At the optB88-vdW//rev-vdW-DF2 level, NH3* → NH2* + H* on EtCp-precovered Rh(211) (1.7 EtCp/nm²) (1.78 nm² of surface per periodic cell) (remark: the same calculation in rev-vdW-DF2 missed its lab check on clean surfaces' barriers) shows an energy barrier for the surface reaction from the adsorbed initial state of 1.01 eV and an Ea,rev (from separately adsorbed products) of 1.39 eV.